Computed values

ZnCoIrO₆ in P-31c, no. 163 | r2SCAN+U | size of the spin moment per iridium atom with spin-orbit interaction included: 0.52 μB
HfCoAl in P-62m | r2SCAN | size of the spin moment per cobalt atom with spin-orbit interaction included: 0.90 μB | total spin magnetization with SOC: 0.28 μB per formula unit